additional iridium atom in the amorphous La2Si2O7 matrix, charge +3, Fermi level at the gap centre, ⟨lowest-energy site⟩ averaged over the simulation cells
functional: PBEsol on r2SCAN geometries
remark: not checked against measurements; a learned potential made the glass
solution energy relative to bulk Ir: 4.65 eV
dissolution energy with respect to a free Ir atom: -3.73 eV

Os (No. 194), Cd substitutional
functional: PBEsol on r2SCAN geometries
remark: not checked against measurements
solution energy of Cd relative to bulk Cd: 2.58 eV

NbN (No. 187), oxygen trapped by the nitrogen vacancy, O with 6 Nb and 2 N neighbors, incl. vacancy formation, μ_O from H2O with H2 released, μ_N from pure N
functional: PBEsol on rescaled r2SCAN geometries
remark: not checked against measurements
solution energy E_sol excluding zero-point energy: 1.57 eV
ΔE_sol (with r2SCAN ZPE correction): 1.35 eV

AlTi2C (No. 194), Zr at the Ti position
functional: RPBE on r2SCAN geometries
remark: not checked against measurements
solution energy of Zr relative to bulk Zr and bulk Ti: 0.36 eV

IrSi (No. 62), Ca at the Ir position, chemical potentials bounded by the elemental phases or spontaneous vacancy formation, competing compounds not considered
functional: RPBE on r2SCAN geometries
remark: not checked against measurements
Ca impurity formation energy in the Ir-rich limit, referenced to bulk Ca: 1.89 eV
Ca impurity formation energy in the Si-rich limit, referenced to bulk Ca: 0.56 eV

NiSi (No. 62), Br interstitial defect, preferred site: substitutional Br_Si with a Si_Ni antisite and an off-lattice Ni, nearest neighbours of Br: 6 Ni, 3 Si, μ_Br from Br2(g)
functional: PBEsol on rescaled r2SCAN geometries
remark: not checked against measurements; the small cell strains the interstitial, raising its energy
solution energy E_sol excluding zero-point energy: 5.14 eV
ΔE_sol (with r2SCAN ZPE correction): 5.15 eV

additional chromium atom in the amorphous Si3N4 matrix, charge +2, Fermi level at the gap centre, ⟨lowest-energy site⟩ averaged over the simulation cells
functional: DD-PBE0 on r2SCAN geometries
remark: not checked against measurements; a learned potential made the glass; the guest binds to a flaw of the glass in some cells; the glass settled further in some cells
dissolution energy with respect to a free Cr atom: -2.59 eV

ZrN (Fm-3m), La on Zr's site, rich limits set by the pure elements or spontaneous vacancies, ignoring other compounds
functional: optB86b-vdW on r2SCAN geometries
remark: not checked against measurements
La impurity formation energy in the Zr-rich limit, referenced to bulk La: 1.66 eV
La impurity formation energy in the N-rich limit, referenced to bulk La: -1.16 eV

an extra Ni atom in hydrogenated amorphous silicon, with 10% H, charge -1, Fermi level at mid-gap, mean over cells' lowest sites
functional: DD-PBE0 on r2SCAN geometries
remark: not checked against measurements; a learned potential made the glass; an electronic state is unsure; the glass settled further in some cells
dissolution energy with respect to a free Ni atom: -4.31 eV

Al2Pt (No. 225), C interstitial defect, ground-state site, C displaces host Pt from its site, 5-fold Al coordination, ejected Pt off the lattice, C supplied by CH4, H2 released
functional: r2SCAN meta-GGA
remark: not checked against measurements; the lowest interstitial has a host atom off its site, which may take a high barrier to reach; in the undisturbed crystal it would dissolve less, bind to vacancies more strongly and perhaps move faster
solution energy E_sol excluding zero-point energy: 3.59 eV
zero-point-corrected energy of solution ΔE_sol: 3.00 eV

Au (Fm-3m), Ag on Au's site
functional: RPBE on r2SCAN geometries
remark: not checked against measurements
solution energy of Ag relative to bulk Ag: -0.17 eV

interstitial Ni in a-C:H (36 at.% H), charge +1, Fermi level at the gap centre, ⟨lowest-energy site⟩ averaged over the simulation cells
functional: r2SCAN+rVV10 on r2SCAN geometries
remark: not checked against measurements; the glass is a bond-switching model
solution energy relative to bulk Ni: 2.04 eV
dissolution energy with respect to a free Ni atom: -2.81 eV

MoP (No. 187), K at the Mo position, chemical potentials bounded by the elemental phases or spontaneous vacancy formation, competing compounds not considered
functional: optB86b-vdW on r2SCAN geometries
remark: not checked against measurements
K impurity formation energy in the Mo-rich limit, referenced to bulk K: 5.00 eV
K impurity formation energy in the P-rich limit, referenced to bulk K: 3.62 eV

WC (No. 187), Sb at the W position
functional: r2SCAN meta-GGA
remark: not checked against measurements
solution energy of Sb relative to bulk Sb and bulk W: 6.38 eV

Al3Ni2 (No. 164), Sb at the Al position, lowest-energy inequivalent site, rich limits bounded by the elemental phases or spontaneous vacancy formation, competing compounds not considered
functional: PBEsol on r2SCAN geometries
remark: not checked against measurements
Sb impurity formation energy in the Ni-rich limit, referenced to bulk Sb: -0.32 eV
Sb impurity formation energy in the Al-rich limit, referenced to bulk Sb: 0.72 eV

NiSi2 (Fm-3m), La on Ni's site
functional: RPBE on r2SCAN geometries
remark: not checked against measurements
solution energy of La relative to bulk La and bulk Ni: 5.02 eV

TiC (No. 225), Sb at the C position, chemical potentials bounded by the elemental phases or spontaneous vacancy formation, competing compounds not considered
functional: optB86b-vdW on r2SCAN geometries
remark: not checked against measurements
Sb impurity formation energy in the Ti-rich limit, referenced to bulk Sb: 5.54 eV
Sb impurity formation energy in the C-rich limit, referenced to bulk Sb: 6.41 eV

interstitial Sn in amorphous SiBCN containing 8% H, charge +2, Fermi level at the gap centre, ⟨lowest-energy site⟩ averaged over the simulation cells
functional: r2SCAN meta-GGA
remark: not checked against measurements; the glass is a bond-switching model; the guest binds to a flaw of the glass in some cells; the glass settled further in some cells
solution energy relative to bulk Sn: 1.65 eV
dissolution energy with respect to a free Sn atom: -1.48 eV

amorphous In2O3, one He atom, at one cell's lowest site, centred 2.41 Å from the nearest atom of the undisturbed glass, closest contact He to O 2.50 Å
functional: r2SCAN on r2SCAN+rVV10 geometries
remark: not checked against measurements; a learned potential made the glass
dissolution energy (referenced to the free gas, negative if favorable): 0.25 eV

single Co interstitial in amorphous SiOₓ, x = 1.75, charge +2, Fermi level at the gap centre, ⟨lowest-energy site⟩ averaged over the simulation cells
functional: PBEsol on r2SCAN geometries
remark: not checked against measurements; the glass is a bond-switching model
solution energy relative to bulk Co: 6.10 eV
dissolution energy with respect to a free Co atom: 0.28 eV

AlSc (No. 221), sulfur trapped by the aluminum vacancy, S coordinated by 1 Al and 4 Sc, vacancy formation energy included, S from H2S releasing H2, removed Al referenced to elemental Al
functional: RPBE on rescaled r2SCAN geometries
remark: not checked against measurements
solution energy E_sol excluding zero-point energy: -0.08 eV
ΔE_sol (with r2SCAN ZPE correction): -0.16 eV

TaN (No. 189), Zn at the Ta position, lowest-energy inequivalent site
functional: optB86b-vdW on r2SCAN geometries
remark: not checked against measurements; may not be converged with the cell's size
solution energy of Zn relative to bulk Zn and bulk Ta: 3.03 eV

ZrB2 (No. 191), Os at the B position, chemical potentials bounded by the elemental phases or spontaneous vacancy formation, competing compounds not considered
functional: r2SCAN meta-GGA
remark: not checked against measurements; may not be converged with the cell's size
Os impurity formation energy in the Zr-rich limit, referenced to bulk Os: 4.78 eV
Os impurity formation energy in the B-rich limit, referenced to bulk Os: 6.38 eV

Nb2N (No. 162), vanadium interstitial defect
functional: RPBE on r2SCAN geometries
remark: not checked against measurements; it pushes an atom of N off its site
solution energy of V relative to bulk V: 5.64 eV